Calculated properties

TaMn, film with its surfaces parallel to the (110) planes, thickness ≈ 13 Å, Co substituted for the outermost Mn
functional: HSE12
calculated band gap: 0.00 eV

tin disulfide in I4_1/amd, tetragonal, Ge on the S site, 1/16 substitution
functional: DFT-LDA
remark: doubtful
net magnetic moment of the simulation cell (spin only): 0.001 Bohr magnetons

MoNi2 (0 0 1) in I4/mmm, tetragonal, 16.1 Å slab
functional: r2SCAN meta-GGA
mean density of states in a window of roughly ±0.2 eV centred on EF: 0.998 states/eV per atom

CsPO2H2 in Pnma, (010) surface, 9.9 Å film
functional: v2-sregTM
E_vac − E_CBM: 0.63 eV

YRh2Zn4 (1 0 0) in P4_2/mnm, tetragonal, 14.7 Å slab
functional: DFT (PBEsol)
mean density of states in a window of roughly ±0.2 eV centred on EF: 0.383 states/eV per atom

NbMn4In in F-43m, cubic
functional: HSE12
mean density of states in a window of roughly ±0.4 eV centred on EF: 0.275 states/eV per atom
spin polarization near the Fermi level: 7.98 %
maximum spin magnetic moment on a single atom: 3.806 Bohr magnetons

CsK5S6 in Amm2, orthorhombic
functional: r2SCAN meta-GGA
cell volume per atom: 32.1 Å^3/atom

Hf2GaC in Cmcm, orthorhombic
functional: r2SCAN meta-GGA
mean density of states in a window of roughly ±0.4 eV centred on EF: 0.289 states/eV per atom

Ti2Co (1 0 1) in I4/mmm, tetragonal, 11.3 Å slab
functional: DFT (PBEsol)
net magnetization: 0.00 μB/atom

Hf2SnS4Se2 in Cm, monoclinic, freestanding sheet, 1L nanosheet
functional: rev-vdW-DF2
electron band mass: 0.51 m_e

CsRbK2Lu4P4O2 in Amm2, orthorhombic
functional: MACE-MPA-0 (machine-learned potential)
formation enthalpy: -1.47 eV atom⁻¹

cadmium iodide in P-3m1, trigonal, freestanding sheet, 2 monolayers
functional: r2SCAN+D3(BJ)
E_vac − E_CBM: 3.81 eV